Calculated properties

compound  system  functional  remark  optical (vertical) transition level ε_opt(0→-1) with respect to the valence band maximum of amorphous Si3N4 [eV]  Franck-Condon shift in the final state of the 0 → -1 charge transition [eV]  mass-weighted atomic displacement on charge capture or emission, ΔQ (0/-1) [amu^½ Å]
substitutional La_Si near the interface of SiO2 on a Si3N4 substrate  1.8 Å from interface 2 in a-SiO2, coordinated by 1 N and 3 O  HSE06  one site in one model; this method missed its lab check  1.44  1.02  2.3